Simulation summary

Crystal, Space group, Functional, Result
BaYCo4O7, Cmc21, r²SCAN+U, electron density-of-states effective mass 9.5 m0; effective density of states in the conduction band at 300 K 7.4e+20 cm⁻³; energy difference from the first conduction band to the next with the same spin 0.00 eV; effective mass (holes) 4.9 m0; hole DOS effective mass 7.6 m0; effective density of states in the valence band at 300 K 5.2e+20 cm⁻³
Ga2Al4O8(O2), "Pnnm, #58", DFT-r2SCAN, electron density-of-states effective mass 2.1 m0; effective density of states in the conduction band at 300 K 7.5e+19 cm⁻³; energy difference between the first and second conduction bands 0.00 eV; effective mass (holes) 6.2 m0; hole DOS effective mass 5.9 m0; effective density of states in the valence band at 300 K 3.6e+20 cm⁻³
C3H10NI, "P21/m, #11", r²SCAN+rVV10, electron density-of-states effective mass 1.8 m0; effective density of states in the conduction band at 300 K 6.1e+19 cm⁻³; energy difference between the first and second conduction bands 0.25 eV; effective mass (holes) 6.1 m0; hole DOS effective mass 9.0 m0; effective density of states in the valence band at 300 K 6.8e+20 cm⁻³
monoclinic CsSnCl3, -, r²SCAN+rVV10, electron density-of-states effective mass 0.93 m0; effective density of states in the conduction band at 300 K 2.2e+19 cm⁻³; energy difference between the first and second conduction bands 0.20 eV; effective mass (holes) 1.1 m0; hole DOS effective mass 3.0 m0; effective density of states in the valence band at 300 K 1.3e+20 cm⁻³
TiAt2, "P-3m1, #164", r²SCAN+rVV10, electron density-of-states effective mass 3.0 m0; effective density of states in the conduction band at 300 K 1.3e+20 cm⁻³; energy difference from the first conduction band to the next with the same spin 0.60 eV; effective mass (holes) 3.7 m0; hole DOS effective mass 7.6 m0; effective density of states in the valence band at 300 K 5.2e+20 cm⁻³
C28H22Ag2Cl2O8, "P-1, #2", r²SCAN+rVV10, electron density-of-states effective mass 6.6 m0; effective density of states in the conduction band at 300 K 4.3e+20 cm⁻³; energy difference between the first and second conduction bands 0.88 eV; effective mass (holes) 6.4 m0; hole DOS effective mass 5.0 m0; effective density of states in the valence band at 300 K 2.8e+20 cm⁻³
V2P3O10, "P21/m, #11", r²SCAN+U, electron density-of-states effective mass 11 m0; effective density of states in the conduction band at 300 K 9.4e+20 cm⁻³; energy difference from the first conduction band to the next with the same spin 1.88 eV; effective mass (holes) 6.6 m0; hole DOS effective mass 7.1 m0; effective density of states in the valence band at 300 K 4.7e+20 cm⁻³
Sr3Se2I2, "C2/m, #12", r²SCAN+rVV10, electron density-of-states effective mass 0.66 m0; effective density of states in the conduction band at 300 K 1.3e+19 cm⁻³; energy difference between the first and second conduction bands 1.26 eV; effective mass (holes) 1.5 m0; hole DOS effective mass 1.7 m0; effective density of states in the valence band at 300 K 5.5e+19 cm⁻³
CuNiPt2O6, Cmmm, r²SCAN+U, electron density-of-states effective mass 4.2 m0; effective density of states in the conduction band at 300 K 2.2e+20 cm⁻³; energy difference from the first conduction band to the next with the same spin 1.03 eV; effective mass (holes) 2.0 m0; hole DOS effective mass 2.8 m0; effective density of states in the valence band at 300 K 1.2e+20 cm⁻³
LiAcCd2O4, "Cmcm, #63", DFT-r2SCAN, electron density-of-states effective mass 0.28 m0; effective density of states in the conduction band at 300 K 3.6e+18 cm⁻³; energy difference between the first and second conduction bands 1.78 eV; effective mass (holes) 1.8 m0; hole DOS effective mass 3.1 m0; effective density of states in the valence band at 300 K 1.4e+20 cm⁻³
K2Sc2SnSe6, "C2/m, #12", r²SCAN+rVV10, electron density-of-states effective mass 1.8 m0; effective density of states in the conduction band at 300 K 5.9e+19 cm⁻³; energy difference between the first and second conduction bands 1.38 eV; effective mass (holes) 0.89 m0; hole DOS effective mass 2.0 m0; effective density of states in the valence band at 300 K 7.3e+19 cm⁻³
BaPtBr4, "I-4m2, #119", r²SCAN+rVV10, electron density-of-states effective mass 1.9 m0; effective density of states in the conduction band at 300 K 6.5e+19 cm⁻³; energy difference between the first and second conduction bands 3.04 eV; effective mass (holes) 3.7 m0; hole DOS effective mass 8.7 m0; effective density of states in the valence band at 300 K 6.4e+20 cm⁻³
YBi3O4Cl4, "Pmm2, #25", r²SCAN+rVV10, electron density-of-states effective mass 0.35 m0; effective density of states in the conduction band at 300 K 5.2e+18 cm⁻³; energy difference between the first and second conduction bands 1.04 eV; effective mass (holes) 1.5 m0; hole DOS effective mass 3.6 m0; effective density of states in the valence band at 300 K 1.7e+20 cm⁻³
BaAl2Ge2O8, P21/c, DFT-r2SCAN, electron density-of-states effective mass 0.46 m0; effective density of states in the conduction band at 300 K 7.7e+18 cm⁻³; energy difference between the first and second conduction bands 1.53 eV; effective mass (holes) 18 m0; hole DOS effective mass 15 m0; effective density of states in the valence band at 300 K 1.5e+21 cm⁻³
NaLiLa2S4, Imma, DFT-r2SCAN, electron density-of-states effective mass 0.92 m0; effective density of states in the conduction band at 300 K 2.2e+19 cm⁻³; energy difference between the first and second conduction bands 0.00 eV; effective mass (holes) 2.4 m0; hole DOS effective mass 6.7 m0; effective density of states in the valence band at 300 K 4.3e+20 cm⁻³
Gd2Mn3Sb4S12, "P-1, #2", DFT-r2SCAN, electron density-of-states effective mass 0.91 m0; effective density of states in the conduction band at 300 K 2.2e+19 cm⁻³; energy difference from the first conduction band to the next with the same spin 0.07 eV; effective mass (holes) 2.2 m0; hole DOS effective mass 2.5 m0; effective density of states in the valence band at 300 K 9.9e+19 cm⁻³